RPBE//rev-vdW-DF2 gives the dissociation of adsorbed SiHI₂ into adsorbed SiI₂ and H on the F-covered, Si-terminated Mo₃Si(110) surface (14.8 F nm⁻²) (1.35 nm² cell) (remark: the surface itself rearranges; the layer rearranges into a higher form than its reference, and a lower one may exist; the layer has a lower arrangement that the search missed; may include a further rebuilding of the surface) an activation barrier from the adsorbed reactant of 0.72 eV.

optB88-vdW//rev-vdW-DF2 gives RhCl(PF₃)* → RhCl* + PF₃* on Rh(100) (remark: the same calculation in rev-vdW-DF2 missed its lab check; an earlier saddle may be higher) an activation barrier from the adsorbed reactant of 0.14 eV.

optB88-vdW//rev-vdW-DF2 gives the reaction ScCp2Cl* → Sc(cyclo[CCHCHCHCH])CpCl* + H* on Al/Sc-terminated Al3Sc(111) precovered with 6.9 Cl per nm² (2.03 nm² cell) (remark: the same calculation in rev-vdW-DF2 missed its lab check on clean surfaces' barriers; an adsorbed state may be short-lived) an activation barrier from the adsorbed reactant of 1.24 eV.

rev-vdW-DF2 predicts that the reaction W(CH3)* → W* + CH3* on Si-terminated tetragonal WSi2(112) precovered with 4.8 CH per nm² (1.24 nm² cell) (remark: this method missed its lab check on clean surfaces' barriers; the surface itself rearranges; only an estimate, as no saddle converged) has an activation barrier from the adsorbed reactant of 1.38 eV and an energy of the transition state less that on the clean surface, both relative to the gas of 0.90 eV.

RPBE//rev-vdW-DF2 gives EtCp–SiH₃ bond scission in adsorbed cyclo[C(CH₂CH₃)(SiH₃)CHCHCHCH] on Co/Si-terminated CoSi₂(110) (both fragments adsorbed) (remark: a lower path, on which other bonds change too, may exist; it probably has a faster way to split) an activation barrier from the adsorbed reactant of 2.43 eV and an energy of the transition state relative to the gas-phase reactant of 2.27 eV.

rev-vdW-DF2 predicts that the reaction CH2NH2* → CHNH2* + H* on Al-terminated D023-ZrAl3(110) (remark: this method missed its lab check) has an activation barrier from the adsorbed reactant of 1.39 eV.

optB88-vdW//rev-vdW-DF2 predicts that the reaction Mo(C6H6)2* → Mo(cyclo[CCHCHCHCHCH])(C6H6)* + H* on Mo(321) precovered with 10.8 O per nm² (1.67 nm² cell) (remark: the same calculation in rev-vdW-DF2 missed its lab check on clean surfaces' barriers; includes a transfer of charge that depends on the cell, and is probably overstated; an adsorbed state may be short-lived; it may split as it lands) has an activation barrier from the adsorbed reactant of 0.80 eV.

RPBE//rev-vdW-DF2 predicts that CH₃I* dissociation to CH₃* and I* on Mo/Si-terminated t-MoSi₂(110) has an activation barrier from the adsorbed reactant of 0.85 eV and an energy of the transition state relative to the gas-phase reactant of 0.50 eV.

rev-vdW-DF2 predicts that the reaction Ir(CH2CHCHCH2)(Cp)* → Ir(cyclo[CCHCHCHCH])(CH2CHCHCH2)* + H* on Ir(111) precovered with 5.6 CO per nm² (1.61 nm² cell) (remark: this method missed its lab check on clean surfaces' barriers; the barrier may be too low, as DFT didn't follow the whole path) has an activation barrier from the adsorbed reactant of 0.29 eV and an energy of the transition state less that on the clean surface, both relative to the gas of -0.13 eV.

optB88-vdW//rev-vdW-DF2 predicts that the elementary step NHN* + * → N₂* + H* on Pt(111) (remark: the same calculation in rev-vdW-DF2 missed its lab check; the saddle is mainly another motion than the bond's breaking) has an activation barrier from the adsorbed reactant of 0.72 eV.

RPBE//rev-vdW-DF2 gives the reaction Si₃H₈* → SiH₃SiH₂* + SiH₃* on Si-terminated NbSi₂(101̄2) precovered with 7.8 CH₃O per nm² (1.53 nm² cell) (remark: the surface itself rearranges; an adsorbed state may be short-lived; it may split as it lands; only an estimate, as no saddle converged; the reactant is unbound in this method, so this means little) an activation barrier from the adsorbed reactant of 2.75 eV.

r2SCAN+rVV10//rev-vdW-DF2 gives the reaction ScCp3* → Sc(cyclo[CCHCHCHCH])Cp2* + H* on Sc/Si-terminated ScSi(010) (axes c < a < b) (remark: the same calculation in rev-vdW-DF2 missed its lab check; an adsorbate's ring lies on the surface, and has nearly left its metal) an activation barrier from the adsorbed reactant of 0.43 eV.

optB88-vdW//rev-vdW-DF2 predicts that the reaction ZrCpCl3* → ZrCpCl2* + Cl* on Si-terminated ZrSi2(021) (axes c < a < b) (remark: the same calculation in rev-vdW-DF2 missed its lab check; the barrier may be too low, as DFT didn't follow the whole path) has an activation barrier from the adsorbed reactant of 0.16 eV and an energy of the transition state relative to the gas-phase reactant of -1.44 eV.

RPBE//rev-vdW-DF2 gives the reaction Ti(CH3)Cl3* → TiCl3* + CH3* on Al-terminated γ-TiAl(110) precovered with 3.7 CH3CH(CH2)CH3 per nm² (1.37 nm² cell) (remark: the layer rearranges into a higher form than its reference, and a lower one may exist; the saddle has no imaginary mode on a rigid slab; may include a further rebuilding of the surface; the reactant is unbound in this method, so this means little) an activation barrier from the adsorbed reactant of 0.61 eV.

r2SCAN+rVV10//rev-vdW-DF2 gives the reaction Ru(cyclo[CH2CHCHCHCHCH])* → Ru* + cyclo[CH2CHCHCHCHCH]* on Ru(0001) precovered with 3.9 CO per nm² (1.02 nm² cell) (remark: the same calculation in rev-vdW-DF2 missed its lab check on clean surfaces' barriers; DFT didn't follow the whole path) an activation barrier from the adsorbed reactant of 0.85 eV and a reverse activation barrier from the separately adsorbed products of 1.32 eV.

RPBE//rev-vdW-DF2 predicts that the reaction Ti(N(CH3)2)2Cl* → Ti(N(CH3)2)2* + Cl* on Si/Ti-terminated C54-TiSi2(131) (axes a < b < c) (remark: the barrier may be too low, as DFT didn't follow the whole path) has an activation barrier from the adsorbed reactant of 0.75 eV.

RPBE//rev-vdW-DF2 predicts that the reaction Cu(cyclo[CCHCHCHCH])(P(CH3)3)* → Cu(P(CH3)3)* + cyclo[CCHCHCHCH]* on Al/Cu-terminated θ-CuAl2(101) has an activation barrier from the adsorbed reactant of 0.23 eV.

r2SCAN+rVV10//rev-vdW-DF2 predicts that the reaction Rh(PF3)* → Rh* + PF3* on Si-terminated MnP-type RhSi(011) (axes b < a < c) precovered with 15.2 Si per nm² (1.58 nm² cell) (remark: the same calculation in rev-vdW-DF2 missed its lab check on clean surfaces' barriers; the surface itself rearranges; only an estimate, as no saddle converged) has an activation barrier from the adsorbed reactant of 1.75 eV and a reverse activation barrier from the separately adsorbed products of 0.05 eV.

r2SCAN+rVV10//rev-vdW-DF2 predicts that Rh(CH₂CHCH₂)(CO)₂(ad) → Rh(CH₂CHCH)(CO)₂(ad) + H(ad) on Al/Rh-terminated RhAl(110) precovered with CH₃CH(CH₂)CH₃ at 2.0 × 10¹⁴ cm⁻² (1.01 nm² cell) (remark: the same calculation in rev-vdW-DF2 missed its lab check on clean surfaces' barriers; the layer rearranges into a higher form than its reference, and a lower one may exist; the barrier may be too high, as the path starts above the reactants' lowest state) has an activation barrier from the adsorbed reactant of 0.96 eV.

r2SCAN+rVV10//rev-vdW-DF2 predicts that the surface dissociation step SiHCl₃* + * → SiHCl₂* + Cl* on Si/Ti-terminated Ti₅Si₃(0001) (remark: the same calculation in rev-vdW-DF2 missed its lab check; run without spin, with rev-vdW-DF2's change with spin added; the program warned about an electronic state; the saddle has no imaginary mode on a rigid slab; the barrier may be too low, as DFT didn't follow the whole path; it probably has a faster way to split) has an activation barrier from the adsorbed reactant of 0.11 eV.

rev-vdW-DF2 predicts that the reaction Hf(CH3)2Cp2* → Hf(CH2)(CH3)Cp2* + H* on Si-terminated HfSi(210) (axes b < c < a) (remark: this method missed its lab check) has an activation barrier from the adsorbed reactant of 0.97 eV and an energy of the transition state relative to the gas-phase reactant of -0.31 eV.

RPBE//rev-vdW-DF2 predicts that Al(CH₃CH(CH₂)CH₃)2(Cp)* → Al(CH₃CH(CH₂)CH₃)2* + (Cp)* on the Al/Ru-terminated RuAl(110) surface (remark: an adsorbate's ring lies on the surface, and has nearly left its metal) has an activation barrier from the adsorbed reactant of 0.09 eV.

optB88-vdW//rev-vdW-DF2 gives the reaction AlH2(N(CH3)3)* → AlH(N(CH3)3)* + H* on Al/Cu-terminated η2-CuAl(001) (axes b < c < a) (remark: the same calculation in rev-vdW-DF2 missed its lab check) an activation barrier from the adsorbed reactant of 0.70 eV.

RPBE//rev-vdW-DF2 gives the reaction Al(iPr-amd)Cl* → Al(iPr-amd)* + Cl* on Al-terminated Ni2Al3(10-11) (iPr-amd: N,N'-diisopropylacetamidinate) an activation barrier from the adsorbed reactant of 0.60 eV.

RPBE//rev-vdW-DF2 predicts that the reaction HCl* → Cl* + H* on Si-terminated NiSi₂(111) precovered with 9.5 Cl per nm² (1.15 nm² cell) (remark: the surface itself rearranges; the layer rearranges into a higher form than its reference, and a lower one may exist) has an activation barrier from the adsorbed reactant of 1.94 eV, a reverse activation barrier from the separately adsorbed products of 1.34 eV, an energy of the transition state relative to the gas-phase reactant of 1.98 eV and an energy of the transition state less that on the clean surface, both relative to the gas of 1.54 eV.

rev-vdW-DF2 gives the reaction SiH3N(CH3)2* → N(CH3)2* + SiH3* on Co/Si-terminated CoSi(100) precovered with 1.9 (Cp) per nm² (1.56 nm² cell) (remark: this method missed its lab check on clean surfaces' barriers; it may split as it lands) an activation barrier from the adsorbed reactant of 1.12 eV.

optB88-vdW//rev-vdW-DF2 gives SiH₃SiH₂SiH₂(ads) → SiH₂SiH₂(ads) + SiH₃(ads) on NiSi(010) (Ni–Si termination, axis order b < a < c) (remark: the same calculation in rev-vdW-DF2 missed its lab check; an adsorbate has partly split) an activation barrier from the adsorbed reactant of 0.51 eV.

RPBE//rev-vdW-DF2 predicts that H₂* → 2 H* on Al-terminated Al₃Ta(110) at 15.8 Ta nm⁻² precoverage (1.4 nm² cell) (remark: an adsorbed state may be short-lived; it may split as it lands) has an activation barrier from the adsorbed reactant of 0.05 eV.

rev-vdW-DF2 predicts that the dissociation step CH₃NC(CH₃)(O)NCH₃(ad) → MeC(NMe)2(ad) + O(ad) on Co(0001) (Me-amd: N,N'-dimethylacetamidinate) (remark: this method missed its lab check) has an activation barrier from the adsorbed reactant of 0.17 eV.

rev-vdW-DF2 gives the reaction AlH3(N(CH3)3)* → AlH2(N(CH3)3)* + H* on Al/Ir-terminated IrAl(110) precovered with 15.6 Ir per nm² (1.02 nm² cell) (remark: this method missed its lab check on clean surfaces' barriers; a bond is so stretched that an adsorbate may be little more than its pieces; an adsorbed state may be short-lived; it may split as it lands) an activation barrier from the adsorbed reactant of 0.10 eV.

rev-vdW-DF2 predicts that the ring-opening step cyclo[CCCHCHCHCH]* → CCHCHCHCHC* on the Si-terminated Mo₅Si₃(110) surface (remark: this method missed its lab check) has an activation barrier from the adsorbed reactant of 1.52 eV.